DFT results

1. amorphous HfO2 surface with 6.7 nm⁻² OH, modified by OH→Br replacement at 3.3 nm⁻², recoil ejection of Br from the surface, Br atom 2.00 Å below the topmost atom, with 2 Br-Hf bonds to the surface, recoil along the outward surface normal, 1.19 nm² cell, 0 K: r²SCAN molecular dynamics (remark: not checked against measurements; it probably comes clear as an ion, and the cost of making it neutral is counted; a learned potential made the glass; from the kinematics of one elastic head-on hit from behind, so not a sputtering threshold) minimum He ion energy to give the threshold recoil 34.1 eV, minimum Ne ion energy to give the threshold recoil 9.61 eV, minimum Ar ion energy to give the threshold recoil 6.96 eV, minimum Kr ion energy to give the threshold recoil 6.19 eV, minimum Xe ion energy to give the threshold recoil 6.58 eV, minimum electron energy to give the threshold recoil 190 keV
2. bare α-quartz SiO2(0001), closed by siloxane bridges, Cl atom (bonded to Al) of intact adsorbed AlMe2Cl, coverage 0.70 per nm²: HSE06 ΔSCF on r²SCAN+rVV10 geometries (remark: not checked against measurements) core-level Cl 2p3/2 binding-energy shift (relative to Cl bonded to Al in gaseous AlMe2Cl) -1.34 eV